{"formula": "FeTaF6", "sg": "Fm-3m", "case": "+2% uniaxial strain along [001], other dimensions held", "xc": "GGA-PBEsol", "net magnetization [μ_B/atom]": 0.38}
{"formula": "hexagonal AlW₄C₂As", "sg": "P6̄m2", "xc": "MACE-MPA-0 (machine-learned potential)", "remark": "doubtful: the cell is unstable against strain in DFT", "Hill shear modulus [GPa]": 89.61, "modulus of elasticity (Hill average) [GPa]": 234.1, "stiffness matrix element C11 [GPa]": 319.2, "stiffness matrix element C12 [GPa]": 119.6, "stiffness matrix element C13 [GPa]": 163.3, "stiffness matrix element C33 [GPa]": 282.9}
{"formula": "Pb4SSe2Te", "sg": "R3m", "xc": "vdW-DF-cx", "V/N [A^3/atom]": 29.1}
{"formula": "orthorhombic Co₄Lu₂GdLaSi₄", "sg": "Imm2", "xc": "GGA-PBEsol", "near-Fermi-level density of states (DOS, window half-width ≈ 0.4 eV) [states/eV per atom]": 0.809, "electron spin polarization in an energy window around EF [%]": 4.37, "Hill shear modulus [GPa]": 42.04, "modulus of elasticity (Hill average) [GPa]": 108.0, "maximum zone-centre phonon frequency ω_max of the modelled cell [cm^-1]": 377.6, "largest atomic spin magnetic moment [μ_B]": 7.026}
{"formula": "orthorhombic CdZn₃Au₄La₂", "sg": "C222", "xc": "WC", "calculated Eg [eV]": 0.00}
{"formula": "monoclinic BaGeAs₂O₈", "sg": "C2/m", "case": "-1% biaxial strain in the (001) plane", "xc": "HSE", "V/N [A^3/atom]": 14.0}
{"formula": "TiAuZn", "sg": "P-3m1", "case": "on the lattice of TiRhZn", "xc": "PBEsol+SOC", "near-Fermi-level density of states (DOS, window half-width ≈ 0.2 eV) [states/eV per atom]": 0.520}
{"formula": "W4Nb3", "sg": "R-3m", "xc": "LDA", "V/N [A^3/atom]": 16.1}